DFT results

amorphous ternary oxide containing gallium and zinc in a mole ratio of 1 to 1, O atom (bonded to 2 Ga and 1 Zn at 1.83 to 1.91 Å), defect-free, quenched sample 7 | r2SCAN (remark: such values missed their lab check; a learned potential made the glass) | C_Q(¹⁷O) 5.90 MHz | asymmetry parameter of the nuclear quadrupole interaction 0.41
dehydrated amorphous SiO2 with strained, exposed Si sites and 1.4 free OH/nm², C atom (in C3H8N; bonded to 3 H and N) of reacted Zr(NEtMe)4 (split into C9H24N3Zr (on O and Si) and C3H8N (on Si)), coverage 0.69 per nm² | PBEsol ΔSCF on r2SCAN+rVV10 geometries (remark: not checked against measurements; one small patch, and a learned potential made the glass; the surface is metastable, as it has a lower form; other products may be lower) | ΔEB(C 1s) referenced to the mean of 4 C atoms bonded to 3 H and N in gas-phase TEMAZ -0.40 eV
Hf(NEtMe)4 adsorbed on hydroxylated wurtzite ZnO(0001), with 5.6 bridging OH per nm², coverage 0.69 per nm², intact | r2SCAN+rVV10 (remark: not checked against measurements; the slab has an unscreened polarization field; a bond of the surface opens) | adsorption energy (negative if bound) -2.87 eV
CH3CH2CCH adsorbed on Co/Si-terminated CoSi2(110) | detailed balance with unit sticking on RPBE//rev-vdW-DF2 (remark: the same calculation in rev-vdW-DF2 missed its lab check on binding energies) | base-10 logarithm of the desorption rate constant in s⁻¹ at 200 °C 1.3 | base-10 logarithm of the desorption rate constant in s⁻¹ at 300 °C 4.3 | base-10 logarithm of the desorption rate constant in s⁻¹ at 400 °C 6.4
reaction H2* → 2 H* on Ru/Si-terminated CsCl-type RuSi(110) precovered with 8.2 Cl per nm², 0.97 nm² cell | r2SCAN+rVV10//rev-vdW-DF2 (remark: the same calculation in rev-vdW-DF2 missed its lab check on clean surfaces' barriers; the surface itself rearranges; the layer rearranges into a lower form than its reference; the layer has a lower arrangement that the search missed; the search may have missed a lower arrangement of the layer) | reverse activation energy relative to the separately adsorbed products 0.55 eV
vacancy-compensated Sc-doped Pca2₁ HfO2, Sc on 6.25% of cation sites and vacancies on 1.56% of O sites, (111) film at +3% biaxial strain, one quasi-random Hf30Sc2O63 cell, lowest unconstrained path found for polarization reversal in 32 formula units | r2SCAN+rVV10 (remark: the saddle is unconfirmed) | cell volume per cation at the saddle point 33.81 Å3 | calculated Eg (at the transition state) 4.38 eV
RuCl4* → RuCl3* + Cl* on Ru(0001) precovered with 4.9 C2H5/nm², 1.02 nm² cell | harmonic transition-state theory on r2SCAN+rVV10//rev-vdW-DF2 (remark: the same calculation in rev-vdW-DF2 missed its lab check on clean surfaces' barriers; the layer has a lower arrangement that the search missed; the barrier may be too high, as the path starts above the reactants' lowest state; the layer rearranges into a higher form than its reference, and a lower one may exist; the search may have missed a lower arrangement of the layer; any barrier to entering the layer is left out; may be too fast, as any rise to the separated fragments isn't counted; may be bound too weakly, as this method favours another spin) | log10 of the reactive sticking coefficient at 300 °C, neglecting site blocking by the layer 0.0
a Si dangling bond (backed by three Si) near the interface of SiO2 on Si(001) (model 3), 0.8 Å into the Si from interface 2, total charge 0, reaction: Si• + NH3 → Si-NH2 + H | RPBE + transition-state theory with a kT/h prefactor (remark: one path at one site in one model; the bonds that change differ from those named; the released atom ends up bonded, not free; the products have a lower arrangement; not checked against measurements) | common logarithm of the zero-point-corrected back-reaction rate in s⁻¹ at 125 °C 6.5 | common logarithm of the zero-point-corrected back-reaction rate in s⁻¹ at 400 °C 9.4
single interstitial Ir atom in a-ZrSiO4, charge +1, mean over cells | DD-PBE0 on r2SCAN geometries (remark: not checked against measurements; a learned potential made the glass) | migration barrier over 10 Å from the lowest-energy site 2.48 eV
baddeleyite-type hafnium oxide, substitutional Os on the Hf site (Os_Hf), charge -1, spin 1/2, about C1 symmetry, nucleus: O with 1 Os at 2.01 Å and 2 Hf at 2.01 to 2.12 Å, 2.01 Å from the atom with the most spin | HSE06 | ¹⁷O A_iso -1.81 MHz | uniaxial hyperfine constant b of the oxygen-17 nucleus (A∥ = a + 2b) -6.01 MHz | electric quadrupole interaction constant eQV_zz/h of O-17 -3.46 MHz | nuclear quadrupole coupling asymmetry η 0.56 | ∫(ρ↑ − ρ↓) dV over the atom's Voronoi cell 0.041 electrons | local p-channel spin population (PAW-sphere projection) 0.017 electrons
Al(CH3)3I* dissociation into Al(CH3)3* and I* on Al-terminated Al3Ta(110) with 8.6 preadsorbed C atoms per nm², 1.4 nm² cell | harmonic transition-state theory on r2SCAN+rVV10//rev-vdW-DF2 (remark: the same calculation in rev-vdW-DF2 missed its lab check on clean surfaces' barriers; the surface itself rearranges; the layer rearranges into a lower form than its reference; an adsorbate has partly split; the layer has a lower arrangement that the search missed; counts from the reactant's rearranged layer; may include a further rebuilding of the surface; the saddle is mainly another motion than the bond's breaking) | log10 of the rate constant of the forward reaction in s⁻¹ at 200 °C 11.2 | log10 of the rate constant of the forward reaction in s⁻¹ at 300 °C 11.4 | log10 of the rate constant of the forward reaction in s⁻¹ at 400 °C 11.6
bare Ni(111) substrate, ordered monolayer of the alcohol C8H18O (R-OH → RO* + ½ H2, R = octyl), 4.81 molecules per nm², 1 per cell | r2SCAN+rVV10 on rev-vdW-DF2 geometries (remark: not checked against measurements) | reaction energy per molecule relative to the uncoated surface and gas-phase molecules (negative = favorable) -1.54 eV | surface work function prior to functionalisation 5.00 eV
wet-chemical oxidation of silicon by an aqueous HF/H2O2 mixture as modeled at the Si-Si bond of the SiH2(OH)-SiH3 cluster, 3 further explicit waters, etchant at 1 mol/L, its parts already together, multistep oxidation | PBE0-D3(BJ)/SMD//B3LYP-D4 (remark: this method missed its lab check; the change with temperature is unreliable) | lg(k/s⁻¹) per bond from Eyring theory at 80 °C and c(preassociated etchant) = 1 mol/L -1.0
Ir (iridium) (No. 225), random substitution of iridium by molybdenum, 2.9 per 100 lattice sites | PBEsol | electronic density of states at the Fermi energy, N(EF) 0.88 states/(eV atom)
Zn transport along the coincidence interface of Cu(111) with α-Al2O3(0001), Al-terminated, matched at 13:4 surface cells, rotated by 13.9°, Al2O3 strained by -4.2% and -4.2% | PBEsol (remark: the same calculation in r2SCAN missed its lab check; an idealized interface; metastable, as the host can rebuild around the defect; the cell's two interfaces act on each other across the thin layer) | Ea along [-101], with any defect formation energy included 1.61 eV | Ea along [1-21], with any defect formation energy included 1.61 eV | activation energy difference relative to bulk diffusion, along the easiest direction -0.40 eV | activation energy in the easiest direction minus the bulk value, plus the segregation energy -0.91 eV
initially clean Cu2O(111) with 0.8 adsorbed HCl molecules per nm², removal of one surface atom as CuCl(g), 1.24 nm² cell | RPBE//r2SCAN+rVV10 (remark: not checked against measurements; a rebuilt layer, which a real surface needn't reach; an upper bound; its electronic state is in doubt) | lowest removal energy found among the sites, with any ligands supplied by the surface 2.16 eV
low-density amorphous structure of InGaZnO4 at 4.75 grams per cubic centimetre, O atom (bonded to 2 In and 1 Zn; 3.82 Å from the defect) at interstitial H (charge -1; as a hydroxyl; nearest metals In at 2.5 Å, Zn at 2.7 Å, Zn at 2.7 Å, In at 3.6 Å and Ga at 3.6 Å) | r2SCAN (remark: not checked against measurements; a learned potential made the glass; metals trap two of the electrons, and in HSE06 such forms are almost never as stable as charge +1; without the cell's charged background, about 0.2 eV higher per unit of positive charge; with the core hole its sign may differ) | initial-state O 1s core-level binding energy shift relative to the O average in the defect-free film -0.45 eV | defect-induced initial-state shift in the O 1s binding energy of the same atom -0.14 eV
hydroxylated cubic bixbyite Y2O3(111) (3.1 bridging OH/nm²), surface Y atom (bonded to 5 O, and to S of the adsorbate; 1.5 Å below the adsorbate-free surface's top heavy atom) beside reacted EtSH (split into C2H5S (on Y) and H (on O)), coverage 0.52 per nm² | r2SCAN on r2SCAN+rVV10 geometries (remark: other products may be lower) | Y Bader charge (ground state) 2.19 e | Bader charge of Y with the core hole (hole charge included) 2.47 e
bare Mo(110), band of the symmetric C-H stretch of CH3 bonded to three Mo (one mode per cell) at the reacting site after the step OMe* → O* + CH3* (earlier: OMe is adsorbed alone), 1.1 nm² cell | r2SCAN+rVV10 (remark: such values missed their lab check in r2SCAN+rVV10; the product may have lower forms) | band position (harmonic approximation) 2682 cm⁻¹ | anharmonic wavenumber estimated from a Morse potential 2550 cm⁻¹ | harmonic vibrational frequency upon H-to-D isotopic substitution 1938 cm⁻¹
a Si vacancy near the interface of nitrided SiO2 on the polar faces of 4H-SiC, 0.6 Å into the 4H-SiC from interface 1, the Si face, (0001), of 4H-SiC against nitrided SiO2, at a site bonded to 3 C + 1 N | r2SCAN (remark: one site in one model; the same calculation in HSE06 missed its lab check) | effective correlation energy U (negative for negative-U behavior), charge state -3 0.33 eV
bare β-Si3N4(0001), surface N atom (bonded to 2 Si, and to Ru of the adsorbate; 0.2 Å below the adsorbate-free surface's top heavy atom) beside intact adsorbed RuCp2, coverage 0.67 per nm² | HSE06 ΔSCF on r2SCAN+rVV10 geometries (remark: its lab check passed, but had no case like this; the surface is metastable, as it has a lower form; partly dissociated, with a bond stretched by over 18%) | N 1s BE (vs. E_vac of the adsorbate-free surface, one-point calibration to experiment) 402.78 eV | N 1s CLS relative to the substrate component 0.12 eV
the reaction Si3H8* → SiH3SiH2* + SiH3* on Si-terminated tetragonal MoSi2(112) precovered with 14.5 F per nm², 1.24 nm² cell | optB88-vdW//rev-vdW-DF2 (remark: the same calculation in rev-vdW-DF2 missed its lab check on clean surfaces' barriers; the layer has a lower arrangement that the search missed; the surface itself rearranges; counts from the reactant's rearranged layer; may include a further rebuilding of the surface; no saddle, and the path may rise further) | top of the proposed energy profile, with the gas-phase reactant as the zero of energy 1.75 eV
wurtzite gallium nitride, interstitial Ta atom (Ta_i), net spin 1 μB at charge +4 and 0 μB at charge +3, in a metastable form at charge +4 | DD-r2SCAN (remark: the same atoms are lower as another defect; an unsure charge correction; such values missed their lab check) | FWHM at 0 K of the luminescence from electron capture by a centre of charge +4 0.42 eV
the reaction Rh(EtCp)* + H* → Rh* + EtCpH* on Rh(100), EtCpH: 1-ethylcyclopentadiene | optB88-vdW//rev-vdW-DF2 (remark: the same calculation in rev-vdW-DF2 missed its lab check; the path may rise further; only an estimate, as no saddle converged) | transition-state energy relative to the separately adsorbed reactants 1.92 eV